DFT results

HSE06 run on O interstitial near the o-HfO2(100)/a-SiO2 interface, 4.8 Å inside a-SiO2 from interface 1, Si coordination number 2 (q = 0) and 2 (q = -2) (remark: one site in one model; a metastable level; the defect moves or rebonds away from this site; its depth differs with its charge; this method missed its lab check) finished: transition level above valence band of orthorhombic HfO2 (0/-1) = 3.20 eV, transition level below conduction band of orthorhombic HfO2 (0/-1) = 2.83 eV, transition level above valence band of amorphous SiO2 (0/-1) = 3.72 eV, transition level below conduction band of amorphous SiO2 (0/-1) = 3.75 eV, transition level above valence band of orthorhombic HfO2 (-1/-2) = 2.54 eV, transition level below conduction band of orthorhombic HfO2 (-1/-2) = 3.49 eV
HISS run on single oxygen vacancy near the interface between (100)-oriented orthorhombic HfO2 and the amorphous Al2O3 beneath it, d = 0.8 Å from interface 1 into the orthorhombic HfO2 layer, nearest neighbours 1 Al, 2 Hf (remark: one site in one model; the same calculation in HSE06 missed its lab check) finished: transition level above valence band of orthorhombic HfO2 (+2/+1) = 5.21 eV, transition level above valence band of orthorhombic HfO2 (+1/0) = 5.36 eV, transition level above valence band of orthorhombic HfO2 (0/-1) = 6.30 eV, transition level above valence band of orthorhombic HfO2 (-1/-2) = 6.38 eV